[LDA] Cu2Ga2S3Te in C2: calculated band gap = 0.51 eV
[SCAN] zirconium copper sulfide (ZrCu3S4) in P-43m: calculated band gap = 0.00 eV
[PBEsol] CaPdNiGa2 intermetallic in I-4m2, at 2.5 GPa: calculated band gap = 0.00 eV
[r2SCAN] TaWMo2Co12 intermetallic in P-6m2, -1% biaxial strain in the (0001) plane: calculated band gap = 0.00 eV
[HSE06] TlRbLi2TeSe in Pm, +3% biaxial strain in the (001) plane: calculated band gap = 1.98 eV
[HSE06+D3] Bi4Se3Te3 in R3m, +0.8% uniaxial strain along [11-20]: calculated band gap = 0.63 eV
[HSE06] iron titanium silicide (FeTi2Si2) in Immm, +3% shear strain between [001] and [010]: calculated band gap = 0.00 eV
[mTASK] yttrium scandium sulfide (YSc2S3) in P-3m1: calculated band gap = 0.00 eV